{"formula": "Ag2ZnFeO4", "sg": "P2/m", "xc": "r2SCAN", "largest local moment [Bohr magnetons]": 1.66, "saturation magnetisation μ_0M_s [T]": 0.25}